| Compound | Space group | System | Functional | Remark | Result |
|---|---|---|---|---|---|
| Ba₄MgCd | P4/mmm | - | HSE06 | - | volume 49.5 Å³ per atom |
| Ga₇Sn₃ | C2/m | - | BEEF-vdW | - | volume 22.8 Å³ per atom |
| NaBr3 | P-1 | - | B1WC | - | volume 33.4 Å³ per atom |
| Pd₆In₃Mg₂Ga | Cmmm | - | SevenNet-l3i5 (machine-learned potential) | doubtful: it relaxed to a cell whose proportions differ from the given one's by over 8% | shear modulus (Hill average) 15.64 GPa; Young's modulus (Hill average) 44.95 GPa; Poisson's ratio (Hill average) 0.437; longitudinal speed of sound in a polycrystal 3.949 km/s; transverse speed of sound in a polycrystal 1.318 km/s; elastic Debye temperature 173.9 K |
| CsRb₃Cu₂O₄ | Amm2 | - | HSE06 | - | magnetic moment 0.20 μB per atom |
| TaNi₂Al | Fm3̄m | +1% biaxial strain in the (001) plane | WC | - | density of states within about 0.2 eV of the Fermi level 0.589 states/eV per atom; mean Fermi velocity 3.554 10⁵ m/s; energy relative to the unstrained cell 1.256 meV/atom; mean in-plane stress, positive in tension 1.507 GPa |
| K2SnHfSe4 | P2/m | +1.12% shear strain between [100] and [010] | SOGGA | - | calculated band gap 0.00 eV |
| TlCu₃SeS | C2/m | - | PBEsol | doubtful: the gap is so narrow that the bands may be crossed or inverted | calculated band gap 0.14 eV |
| ZrNi₅As | P4/mmm | - | PBEsol | - | lowest optical phonon at the zone centre (negative if imaginary) 127.5 cm⁻¹; resistivity from phonons at 300 K (in the basal plane) 36.55 μΩ cm; resistivity from phonons at 300 K (along c) 34.54 μΩ cm; electron-phonon coupling constant λ 0.199; electrons' mean free path at 300 K 8.155 nm |
| ScGa₆AlN₈ | P4̄2m | - | PET-OMAD-S (machine-learned potential) | - | bulk modulus 175 GPa |
| ScHf₂N₃ | Immm | - | PBEsol | - | lowest optical phonon at the zone centre (negative if imaginary) 139.1 cm⁻¹; electron-phonon coupling constant λ 0.478; electrons' mean free path at 300 K 9.057 nm |
| RbBr₂ | I4/mmm | - | PBEsol | - | calculated smallest direct gap 2.085 eV |
| Mg3Zn4S7 | R3m | - | r2SCAN | - | electron effective mass 0.22 electron masses |
| Sr₂BaPbTe₄ | P2/m | - | HLE16 | - | mean electronic relative permittivity 6.032; long-wavelength refractive index (mean over directions) 2.456 |
| PdNiAuIn | Pmmm | -2% biaxial strain in the (001) plane | PBEsol | - | density of states within about 0.2 eV of the Fermi level 0.280 states/eV per atom; energy relative to the unstrained cell 9.280 meV/atom; mean in-plane stress, positive in tension -5.084 GPa |
| Zn | R-3m | - | r²SCAN+SOC | - | resistivity times mean free path, ρλ (in the basal plane) 9.284 10⁻¹⁶ Ω m²; resistivity times mean free path, ρλ (along c) 8.382 10⁻¹⁶ Ω m² |
| K₄Na₂PAs | P6̄m2 | on the lattice of K4Na2PSb | PET-OMat-S (machine-learned potential) | without LO-TO splitting | highest zone-center phonon 144 cm⁻¹ |
| MoW₂N₆ | C222 | at 1.5 GPa | r2SCAN | - | longest distance from Mo to its first shell of neighbours 1.830 Å; change in volume -1.361 % |
| Au₂GeTe₃ | Cmc2₁ | on the lattice of Au2SiTe3 | rVV10 | - | calculated band gap 0.00 eV |
| Y₂H₂SeS₃ | Pm | -1.5% uniaxial strain along [010] | vdW-DF3-opt1 | - | energy relative to the unstrained cell 1.198 meV/atom; uniaxial stress, positive in tension -1.157 GPa |
| Cu₃TaS₂Te₂ | Cmm2 | +3% uniaxial strain along [010] | r²SCAN+SOC | - | calculated smallest direct gap 1.914 eV |
| SnSe2O6 | P21/c | - | WC | - | formation energy -0.83 eV per atom |
| Ti₂MoAu | Ama2 | - | r2SCAN | - | volume 16.2 Å³ per atom |
| TiNi₅ | Cmmm | - | r²SCAN+rVV10 | - | formation energy -0.26 eV per atom |
| Ag₃NbS₂Se₂ | Cmm2 | - | PBEsol | doubtful | electron effective mass 1.22 electron masses |
| GaAlB2As4 | Amm2 | - | HSE06 | - | volume 18.0 Å³ per atom |
| InGaTe₃ | Cmc2₁ | +3% uniaxial strain along [100] | HSE06+D3(BJ) | without LO-TO splitting | highest zone-center phonon 243 cm⁻¹ |
| In₇NAs₆ | R3 | - | PET-OMat-S (machine-learned potential) | - | elastic constant C44 22.81 GPa; Poisson's ratio (Hill average) 0.289; Vickers hardness (empirical estimate) 3.937 GPa; longitudinal speed of sound in a polycrystal 3.985 km/s; transverse speed of sound in a polycrystal 2.171 km/s; elastic Debye temperature 239.8 K |
| Li₂CdZnP₂ | R3m | - | rSCAN | doubtful: it includes the strain energy of another functional's geometry | formation energy -0.59 eV per atom |
| In₃GaAl₂As₆ | P4̄m2 | - | TPSS | - | calculated band gap 0.55 eV |
| Zr₃N | P6₃22 | - | r2SCAN | - | volume 18.3 Å³ per atom |
| Zr₃Al₃Si₂C₄ | P3̄m1 | - | PET-OMat-S (machine-learned potential) | without LO-TO splitting | highest zone-center phonon 625 cm⁻¹ |